First-principles data

We ran transition-state theory on r2SCAN+rVV10 on a single Ir adatom on Nb(100) (remark: this method missed its lab check on barriers; the prefactor is assumed, and may be tenfold off) and found that its kex per path, adatom ↔ surface atom (T = 25 °C) is 4.3e-13 s⁻¹, its kex per path, adatom ↔ surface atom (T = 100 °C) is 4e-08 s⁻¹, its kex per path, adatom ↔ surface atom (T = 250 °C) is 0.019 s⁻¹ and its kex per path, adatom ↔ surface atom (T = 400 °C) is 26 s⁻¹.

When a single Mn adatom on 1.5% biaxially tensile-strained Au(111) is calculated with transition-state theory on r2SCAN+rVV10 (remark: not checked against measurements; the prefactor is assumed, and may be tenfold off), the kex per path, adatom ↔ surface atom (T = 25 °C) is 8200 s⁻¹, the kex per path, adatom ↔ surface atom (T = 100 °C) is 420000 s⁻¹, the kex per path, adatom ↔ surface atom (T = 250 °C) is 3.8e+07 s⁻¹ and the kex per path, adatom ↔ surface atom (T = 400 °C) is 4.6e+08 s⁻¹.

We ran transition-state theory on RPBE with PBEsol's prefactor on a single W adatom on Cu(111) with Cr in a quarter of its top layer (remark: not checked against measurements; functionals disagree on its spin; the added element's arrangement is assumed; the prefactor is assumed, and may be tenfold off) and found that its kex per path, adatom ↔ surface atom (T = 25 °C) is 4.7e-08 s⁻¹, its kex per path, adatom ↔ surface atom (T = 100 °C) is 0.00040 s⁻¹, its kex per path, adatom ↔ surface atom (T = 250 °C) is 12 s⁻¹ and its kex per path, adatom ↔ surface atom (T = 400 °C) is 3600 s⁻¹.